transition-state theory on ωB97M-V//r²SCAN+rVV10 gives TiBr4 adsorbed on a full inhibitor layer of (dimethylamino)trimethylsilane (bound by SiMe3(NMe2) + H* → SiC3H9* + C2H7N; 0.7 per nm²) on methylated amorphous SiO$_2$ as a model for SiOCH, with 2.8 Si–CH$_3$ nm⁻² and 1.4 OH nm⁻² (1.45 nm² surface unit cell, gas-phase pressure of 10 Pa) (remark: not checked against measurements; one patch of a glass that a learned potential made; the slab may have a lower form; with estimated vibrations) a log10 θ$_{eq}$ of the intact molecule at 400 °C, neglecting reactions of -9.6.